Calculated properties

Within DD-PBE0 on HSE06 geometries, interstitial Fe in β-Si3N4 [P63/m] (charge 0, spin 1, about S6 symmetry, nucleus: Fe with 6 N at 2.47 to 2.48 Å and 6 Si at 2.77 Å, part of the defect and with the most spin) is found to have a net spin on the atom (in its Voronoi cell) of 2.260 electrons.

Within PBEsol on HSE06 geometries, the point defect Fe_i in 4H-silicon carbide (4H polytype, charge -1, spin 1/2, about C1 symmetry, nucleus: Si with 4 C at 1.88 to 2.03 Å and 1 Fe at 2.19 Å, 2.19 Å from the atom with the most spin) is found to have a net spin on the atom (in its Voronoi cell) of 0.015 electrons.

Within r2SCAN on HSE06 geometries, the Zn_Si–Ge_Si pair in diamond cubic silicon (charge -1, spin 1/2, about Cs symmetry, nucleus: Si with 4 Si at 2.36 Å, 5.91 Å from the atom with the most spin, mean of 2 alike) (remark: sensitive to the k-mesh) is found to have a net spin on the atom (in its Voronoi cell) of 0.014 electrons.

The O_i–O_i pair in alpha-quartz silica [#154] (charge +1, spin 1/2, about C2 symmetry, nucleus: Si with 4 O at 1.59 to 1.64 Å, 2.82 Å from the atom with the most spin, mean of 2 alike) was studied in DD-PBE0 on HSE06 geometries, where its net spin on the atom (in its Voronoi cell) equals 0.002 electrons.

Within PBEsol on HSE06 geometries, the V_Si–F_O pair in sinoite (disilicon dinitride oxide) (charge -1, spin 1, about C1 symmetry, nucleus: F with 1 Si at 1.58 Å, part of the defect, 3.01 Å from the atom with the most spin) is found to have a net spin on the atom (in its Voronoi cell) of 0.001 electrons.

The point defect V_Y in cubic yttrium oxide [#206] (charge +1, spin 1, on the Y site with 6 O at a mean 2.28 Å, about C1 symmetry, nucleus: Y with 6 O at 2.21 to 2.33 Å, 2.28 Å from the atom with the most spin) was studied in r2SCAN on HSE06 geometries (remark: the state is in doubt), where its net spin on the atom (in its Voronoi cell) equals -0.012 electrons.

Interstitial Ti in wurtzite GaN [P63mc] (charge +1, spin 3/2, about C3v symmetry, nucleus: Ti with 6 N at 2.18 to 2.38 Å and 6 Ga at 2.34 to 2.56 Å, part of the defect and with the most spin) was studied in PBEsol on HSE06 geometries (remark: the ground state is unsure), where its net spin on the atom (in its Voronoi cell) equals 1.643 electrons.

The point defect O_i in m-hafnium oxide (charge -1, spin 1/2, about C1 symmetry, nucleus: Hf with 8 O at 2.06 to 2.31 Å, 2.1 Å from the atom with the most spin) was studied in r2SCAN on HSE06 geometries (remark: this charge is never the stable one), where its net spin on the atom (in its Voronoi cell) equals -0.014 electrons.

Within HSE06, the point defect V_Si in zinc-blende SiGe (an ordered alloy, charge -1, spin 3/2, about Td symmetry, nucleus: Si with 4 Ge at 2.40 to 2.41 Å, 4.76 Å from the atom with the most spin, mean of 12 alike) is found to have a net spin on the atom (in its Voronoi cell) of -0.001 electrons and a net p spin on the atom (in its PAW sphere) of -0.001 electrons.

The V_In–F_O pair in bixbyite indium oxide (charge -1, spin 1/2, on the In site with 6 O at a mean 2.19 Å, about C1 symmetry, nucleus: In with 6 O at 2.11 to 2.27 Å, 2.27 Å from the atom with the most spin) was studied in r2SCAN on HSE06 geometries (remark: this charge is never the stable one), where its net spin on the atom (in its Voronoi cell) equals -0.006 electrons.

The point defect Cu_Ti in anatase titanium dioxide [#141] (charge -2, spin 1/2, about C2v symmetry, nucleus: Cu with 6 O at 1.95 to 2.32 Å, part of the defect and with the most spin) was studied in r2SCAN on HSE06 geometries, where its net spin on the atom (in its Voronoi cell) equals 0.697 electrons.

Within PBEsol on HSE06 geometries, the V_O–Al_Zr pair in HZO (HfZrO4) [#7] (polar orthorhombic phase, Hf and Zr in alternate (001) planes, charge +2, spin 1/2, on the O site with 2 Hf and 2 Zr at a mean 2.19 Å, about C1 symmetry, nucleus: Hf with 7 O at 2.02 to 2.34 Å, 2.34 Å from the atom with the most spin) is found to have a net spin on the atom (in its Voronoi cell) of -0.005 electrons.

Within r2SCAN on HSE06 geometries, the point defect Cl_N in 2H-aluminum nitride (charge -1, spin 1/2, about Cs symmetry, nucleus: Al with 4 N at 1.87 to 1.90 Å, 5.22 Å from the atom with the most spin, mean of 2 alike) is found to have a net spin on the atom (in its Voronoi cell) of 0.003 electrons.

The point defect V_La in A-type lanthanum oxide (charge 0, spin 1/2, about C1 symmetry, nucleus: O with 1 O at 1.33 Å and 5 La at 2.78 to 2.91 Å, 1.33 Å from the atom with the most spin) was studied in r2SCAN on HSE06 geometries (remark: a lower, rearranged state exists; the state is in doubt), where its net spin on the atom (in its Voronoi cell) equals 0.367 electrons.

The H_i–Cu_Zn pair in wurtzite zinc oxide [#186] (charge +1, spin 1/2, about Cs symmetry, nucleus: Cu with 3 O at 1.84 to 1.90 Å and 1 H at 1.99 Å, part of the defect and with the most spin) was studied in HSE06, where its net spin on the atom (in its Voronoi cell) equals 0.715 electrons, its net s spin on the atom (in its PAW sphere) equals 0.007 electrons, its net p spin on the atom (in its PAW sphere) equals 0.009 electrons and its net d spin on the atom (in its PAW sphere) equals 0.690 electrons.